- FeLa4O8 (Cmmm): r2SCAN+U distance between the nearest iron and oxygen atoms 1.80 Å, distance between the nearest lanthanum and oxygen atoms 2.29 Å
- Cd2HgSrF8 (Pmmm): r2SCAN zz component of the Sr electric-field-gradient tensor in its principal axis system -2.21 ×10²¹ V/m², Sr-site field-gradient asymmetry parameter 0.18, Sr quadrupolar coupling magnitude 16.3 MHz, position of the highest-frequency peak in the strontium NQR spectrum 2.71 MHz, zz component of the Cd electric-field-gradient tensor in its principal axis system 1.21 ×10²¹ V/m², Cd-site field-gradient asymmetry parameter 0.48
- In8PtCa2 (P4/mmm): r2SCAN platinum 5d occupation number per atom 9.0, barycentre of the filled part of the Pt 5d band referenced to the Fermi energy -3.76 eV, indium 5s occupation number per atom 1.2, barycentre of the filled part of the In 5s band referenced to the Fermi energy -5.42 eV, indium 5p occupation number per atom 2.1, barycentre of the filled part of the In 5p band referenced to the Fermi energy -3.09 eV
- K2MnHf3S8 (R3m): r2SCAN+rVV10 E_f -1.68 eV per atom